Within r2SCAN, Ag2AlGaSe4 (I-4) is found to have an elastic constant C13 of 50.70 GPa, an elastic constant C33 of 67.68 GPa and an elastic constant C44 of 20.99 GPa.
Within PBE, delta′-niobium nitride is found to have an elastic constant C13 of 161.8 GPa, an elastic constant C33 of 623.8 GPa and an elastic constant C44 of 193.9 GPa.